DFT results

formula	space group	measured	method	result
tetragonal In2Rh2RuHf	P4mm	-	r²SCAN	density 11.90 g/cm³; cohesive energy 5.36 eV/atom; states at Fermi level 0.443 per eV per atom
hexagonal BeNi3Ta2	P63/mmc	-	r²SCAN	density 12.36 g/cm³; energy above competing phases 61 meV/atom; cohesive energy 5.90 eV/atom; states at Fermi level 0.70 per eV per atom
LuScO3	R3c	-	r²SCAN	density 7.10 g/cm³; energy above competing phases 39 meV/atom; cohesive energy 7.20 eV/atom
chalcopyrite CaGeN2	-	-	r²SCAN	density 4.45 g/cm³; energy above competing phases 7 meV/atom; cohesive energy 4.68 eV/atom
rhombohedral ScYO3	R-3	ScYO3 (perovskite, Pnma): density 4.931 g/cm³ (from unit-cell volume)	r²SCAN	density 4.63 g/cm³; energy above competing phases 61 meV/atom; cohesive energy 7.14 eV/atom
rhombohedral WTe3O12	R-3	-	r²SCAN+rVV10	density 6.81 g/cm³; energy above competing phases 9 meV/atom; cohesive energy 4.47 eV/atom
RaNdFe2O5	P4/mmm	-	r²SCAN	density 7.70 g/cm³; energy above competing phases 18 meV/atom
tetragonal Ga2In4BeF8	I-4m2	-	r²SCAN+rVV10	density 4.34 g/cm³; energy above competing phases 169 meV/atom; cohesive energy 3.95 eV/atom